First-principles data

CeKTe4 (P4/nbm) / r²SCAN+rVV10 / K 3p electron count per atom (filled states) 6.0 / VBM-referenced center of mass of the occupied K 3p partial DOS -14.32 eV / Ce 5d electron count per atom (filled states) 2.0 / Ce 4f electron count per atom (filled states) 1.2 / VBM-referenced center of mass of the occupied Ce 4f partial DOS -0.34 eV / Te 5s electron count per atom (filled states) 1.8
BiAs3 (Pmm2) / r²SCAN+rVV10 / N(EF) with SOC 0.10 per eV per atom
antiperovskite TlTi3N / DFT-r2SCAN / E_f -0.9 eV atom⁻¹
TcHg2I8 (C2/m) / r²SCAN+rVV10 / distance between the nearest mercury and iodine atoms 2.70 Å / distance between the nearest technetium and iodine atoms 2.73 Å